Simulation summary

## AuAgCa4N2 in Amm2, orthorhombic
DFT-r2SCAN results
n(Ag 4d) per atom summed over filled states: 9.9
normalized first moment of the occupied Ag 4d projected density of states about E_F: -4.84 eV
n(Au 5d) per atom summed over filled states: 9.9
normalized first moment of the occupied Au 5d projected density of states about E_F: -4.31 eV
n(N 2p) per atom summed over filled states: 4.8
normalized first moment of the occupied N 2p projected density of states about E_F: -1.50 eV

## YIrAl4Ge2 in R-3m
DFT-r2SCAN results
n(Y 4d) per atom summed over filled states: 2.0
normalized first moment of the occupied Y 4d projected density of states about E_F: -2.69 eV
n(Ir 5d) per atom summed over filled states: 8.3
normalized first moment of the occupied Ir 5d projected density of states about E_F: -3.28 eV
n(Al 3p) per atom summed over filled states: 1.9
normalized first moment of the occupied Al 3p projected density of states about E_F: -4.11 eV